Calculated properties

Calculations on the aqueous conversion of [Mg(C6H5O7)(OH)(H2O)2]²⁻ (octahedral, singlet, ligand bound by 1 alcohol OH and 2 carboxyl O, protonated at coordinated alcohol O) to [Mg(C6H5O7)(OH)(H2O)]²⁻ (trigonal bipyramidal, singlet, ligand bound by 1 alcohol OH and 2 carboxyl O, protonated at coordinated alcohol O) (balanced by liquid water; ligand, in any protonation state: citrate) with ωB97M-V/SMD//B3LYP-D4 with 12 explicit outer waters and a learned potential's vibrations (remark: not checked against measurements; unsure by about 10 kJ/mol) yield a ΔG° at 25 °C of 36.0 kJ mol⁻¹.

Calculations on the aqueous conversion of [Ru(C6H4O2)2(OH)(H2O)]²⁻ (octahedral, doublet, ligand bound by 4 phenolic O) to [Ru(C6H4O2)2(OH)]²⁻ (square pyramidal, quartet, ligand bound by 4 phenolic O) (balanced by liquid water; ligand, in any protonation state: catecholate) with LC-ωPBE-D3(BJ)/SMD//B3LYP-D4 with no outer waters (remark: not checked against measurements) yield a ΔG° at 25 °C of 49.2 kJ mol⁻¹.

With LC-ωPBE-D3(BJ)/SMD//B3LYP-D4 with no outer waters, we obtain for the aqueous conversion of [Co(NO3)3(H2O)3]⁻ (octahedral, quartet, ligand bound by 3 O) to [Co(NO3)3(H2O)2]⁻ (capped trigonal prismatic, quartet, ligand bound by 5 O) (balanced by liquid water; ligand, in any protonation state: nitrate) (remark: not checked against measurements) a ΔG° at 25 °C of -2.0 kJ mol⁻¹.

Calculations on the aqueous conversion of [Sr(C4H4O6)(H2O)6] (dodecahedral, singlet, ligand bound by 2 carboxyl O, protonated at alcohol O ×2) to [Sr(C4H4O6)(H2O)7] (capped square antiprismatic, singlet, ligand bound by 2 carboxyl O, protonated at alcohol O ×2) (balanced by liquid water; ligand, in any protonation state: L-tartrate) with ωB97M-V/SMD//B3LYP-D4 with no outer waters (remark: not checked against measurements) yield a ΔG° at 25 °C of 11.3 kJ mol⁻¹.

With ωB97M-V/SMD//B3LYP-D4 with 12 explicit outer waters and a learned potential's vibrations, we obtain for the aqueous conversion of [MoO2(C3H2O4)(C3H3O4)(H2O)]⁻ (octahedral, singlet, ligand bound by 3 carboxyl O, protonated at carboxyl O) to [MoO2(C3H3O4)2(OH)]⁻ (octahedral, singlet, ligand bound by 3 carboxyl O, protonated at carboxyl O ×2) (balanced by liquid water; ligand, in any protonation state: malonate) (remark: not checked against measurements; unsure by about 10 kJ/mol) a ΔG° at 25 °C of 5.0 kJ mol⁻¹.

With r2SCAN-D4/SMD//B3LYP-D4 with no outer waters, we obtain for the aqueous conversion of [Hg(C3H4N2)2(H2O)2]²⁺ (roughly seesaw, singlet, ligand bound by 2 ring N, protonated at ring N ×2) to [Hg(C3H4N2)2(H2O)]²⁺ (T-shaped, singlet, ligand bound by 2 ring N, protonated at ring N ×2) (balanced by liquid water; ligand, in any protonation state: imidazole) (remark: not checked against measurements) a ΔG° at 25 °C of -1.8 kJ mol⁻¹.

Calculations on the aqueous conversion of [Ce(C3H6NO2)(H2O)7]²⁺ (capped square antiprismatic, doublet, ligand bound by 1 amine N and 1 carboxyl O) to [Ce(C3H6NO2)(H2O)8]²⁺ (tricapped trigonal prismatic, doublet, ligand bound by 1 carboxyl O) (balanced by liquid water; ligand, in any protonation state: L-alaninate) with ωB97M-V/SMD//B3LYP-D4 with no outer waters (remark: not checked against measurements) yield a ΔG° at 25 °C of 19.9 kJ mol⁻¹.

Calculations on the aqueous conversion of [Zr(C6H5O3)(OH)(H2O)4]²⁺ (pentagonal bipyramidal, singlet, ligand bound by 1 carbonyl O and 1 phenolic O) to [Zr(C6H5O3)(OH)(H2O)5]²⁺ (dodecahedral, singlet, ligand bound by 1 carbonyl O and 1 phenolic O) (balanced by liquid water; ligand, in any protonation state: maltolate) with PBE0-D3(BJ)/SMD//B3LYP-D4 with no outer waters (remark: not checked against measurements) yield a ΔG° at 25 °C of 22.4 kJ mol⁻¹.

With ωB97M-V/SMD//B3LYP-D4 with no outer waters, we obtain for the aqueous conversion of [Zr(C2H4NO2)(C2H5NO2)(OH)(H2O)3]²⁺ (pentagonal bipyramidal, singlet, ligand bound by 1 amine N and 2 carboxyl O, protonated at amine N) to [Zr(C2H5NO2)2(OH)2(H2O)2]²⁺ (pentagonal bipyramidal, singlet, ligand bound by 3 carboxyl O, protonated at amine N ×2) (balanced by liquid water; ligand, in any protonation state: glycinate) (remark: not checked against measurements) a ΔG° at 25 °C of -3.1 kJ mol⁻¹.

With ωB97M-V/SMD//B3LYP-D4 with no outer waters, we obtain for the aqueous conversion of [Zn(C2H8N2)3]²⁺ (octahedral, singlet, ligand bound by 6 amine N) to [Zn(C2H8N2)3(H2O)]²⁺ (octahedral, singlet, ligand bound by 5 amine N) (balanced by liquid water; ligand, in any protonation state: ethylenediamine) (remark: not checked against measurements) a ΔG° at 25 °C of 30.8 kJ mol⁻¹.

With PBE0-D3(BJ)/SMD//B3LYP-D4 with no outer waters, we obtain for the aqueous conversion of [Zr(C2H3O3)(OH)(H2O)5]²⁺ (dodecahedral, singlet, ligand bound by 1 alcohol OH and 1 carboxyl O, protonated at coordinated alcohol O) to [Zr(C2H2O3)(H2O)6]²⁺ (dodecahedral, singlet, ligand bound by 1 alcohol O and 1 carboxyl O) (balanced by liquid water; ligand, in any protonation state: glycolate) (remark: not checked against measurements) a ΔG° at 25 °C of -8.4 kJ mol⁻¹.

Calculations on the aqueous conversion of [Ti(C4H5O6)(OH)2(H2O)2]⁺ (distorted octahedral, singlet, ligand bound by 1 alcohol O and 1 alcohol OH, protonated at carboxyl O ×2 and coordinated alcohol O) to [Ti(C4H4O6)(OH)(H2O)3]⁺ (octahedral, singlet, ligand bound by 1 alcohol O and 1 carboxyl O, protonated at alcohol O and carboxyl O) (balanced by liquid water; ligand, in any protonation state: L-tartrate) with LC-ωPBE-D3(BJ)/SMD//B3LYP-D4 with no outer waters (remark: not checked against measurements) yield a ΔG° at 25 °C of -3.3 kJ mol⁻¹.